First-principles data

r2SCAN run on monoclinic Au3 Co1 Cu2 In6 (P2/m) (remark: doubtful: it includes the strain energy of another functional's geometry) finished: energy of mixing ΔE_mix (reference states: CoAuIn2 and CuAuIn2, both in space group Cmmm) = 4.959 meV per atom